First-principles data

amorphous InGaZnO4 generated with a cooling rate of 270 K/ps, O atom (bonded to 3 Ga and 1 Zn; to 3 Ga without the defect; 3.06 Å from the defect) at an O vacancy holding two H (charge +2; as one H on metal and a hydroxyl; the missing O was bonded to 3 Zn; nearest metals Zn at 1.8 Å, Zn at 2.2 Å, Zn at 2.5 Å, Zn at 3.2 Å and In at 3.7 Å) | DFT-r2SCAN (remark: not checked against measurements; a learned potential made the glass; without the cell's charged background, about 0.2 eV higher per unit of positive charge; with the core hole its sign may differ) | ΔE_B(O 1s, initial state) with respect to the pristine-film O average: 0.87 eV | change in the atom's initial-state O 1s binding energy on introducing the defect: 0.34 eV